DFT results

r2SCAN+rVV10 predicts that C8H16N4S2 (C2/c) has a formation enthalpy of -0.10 eV/atom. r2SCAN+U gives Mg7Mn5O12 (P3m1, No. 156) a formation enthalpy of -2.58 eV/atom. r2SCAN+rVV10 predicts that Rb8Ru3O8 (C2/m, No. 12) has a formation enthalpy of -1.25 eV/atom. DFT (r2SCAN) gives TbPtIn (P-62m, No. 189) a formation enthalpy of -1.14 eV/atom. r2SCAN+rVV10 gives KF·4H2O (P21/c) a formation enthalpy of -1.34 eV/atom. Experiment gives KF·4H2O (P21/c) a formation enthalpy of -418 kcal/mol for KF(H2O)4 (298 K). DFT (r2SCAN) gives Ti8ZnSb2 (C2/m, No. 12) a formation enthalpy of -0.29 eV/atom. r2SCAN+rVV10 gives K3Y2USe6 (C2/m, No. 12) a formation enthalpy of -1.91 eV/atom. r2SCAN+U gives CdMnO2Cl (P21/m, No. 11) a formation enthalpy of -1.62 eV/atom. DFT (r2SCAN) gives Na3In3RhO8 (R-3m) a formation enthalpy of -1.67 eV/atom. DFT (r2SCAN) predicts that Ca2Mg3In (R-3m, No. 166) has a formation enthalpy of -0.27 eV/atom. DFT (r2SCAN) gives Sc2PtCu2AuAl2 (P-4m2, No. 115) a formation enthalpy of -0.71 eV/atom. DFT (r2SCAN) predicts that Y2AgAu3Ga4 (P-4m2) has a formation enthalpy of -0.61 eV/atom. DFT (r2SCAN) predicts that Mn3FeAs4 (P2/m, No. 10) has a formation enthalpy of -0.33 eV/atom. DFT (r2SCAN) gives Ti8V2Fe (C2/m) a formation enthalpy of 0.03 eV/atom. r2SCAN+rVV10 predicts that Nb2PdSe4S2 (C2/m, No. 12) has a formation enthalpy of -0.87 eV/atom. r2SCAN+U gives Ca3Ni2O6 (I4/mmm, No. 139) a formation enthalpy of -2.19 eV/atom. r2SCAN+U gives Mg2MnO3 (P-3m1, No. 164) a formation enthalpy of -2.67 eV/atom. r2SCAN+rVV10 gives CsCdRuCl6 (C2, No. 5) a formation enthalpy of -1.36 eV/atom. DFT (r2SCAN) gives Y2Ru2In3 (C2/m) a formation enthalpy of -0.43 eV/atom. DFT (r2SCAN) gives Ac2NHTe (I-4m2, No. 119) a formation enthalpy of -1.52 eV/atom. DFT (r2SCAN) predicts that KCrHfS4 (P2/m, No. 10) has a formation enthalpy of -1.55 eV/atom. DFT (r2SCAN) predicts that SrAu2P4 (Fddd, No. 70) has a formation enthalpy of -0.51 eV/atom. DFT (r2SCAN) gives ZnGaAlF6 (P312) a formation enthalpy of -2.90 eV/atom. DFT (r2SCAN) predicts that ZnAu2O4 (I41/a, No. 88) has a formation enthalpy of -0.56 eV/atom.